DFT results

* Ti3VO8 in C222: r²SCAN+U (remark: the magnetic order is undecided) maximum local magnetic moment 0.78 Bohr magnetons, spontaneous magnetization 0.08 T, energy change from FM to the most stable non-FM ordering 0.0 meV per magnetic atom
* Zr3C2Bi in P63/mmc: Eliashberg theory (on r²SCAN's linear response, with PBEsol's spin-orbit correction) λep⟨(ħω)²⟩ 353.4 meV², logarithmic moment ω_log of the Eliashberg spectral function at the r2SCAN level, after any spin-orbit correction 15.8 meV
* LiMnCl3 in R-3: r²SCAN+U+rVV10 incompressibility 37 GPa
* mullite-type Bi2Fe4O9: Boltzmann equation in r²SCAN+U (remark: without scattering by spins) ratio of maximum to minimum directional lattice thermal conductivity at 300 K from the Boltzmann transport equation with r2SCAN+U 1.22, smallest principal value of the lattice thermal conductivity tensor at 300 K from the Boltzmann transport equation with r²SCAN+U 3.21 W/(m K), Tr(κph)/3 at 300 K from the phonon Boltzmann equation at the r2SCAN+U level 3.57 W/(m K), mean phonon thermal conductivity κph at 300 K and 50 nm grain size calculated using r2SCAN with a Hubbard U correction 2.0 W/(m K)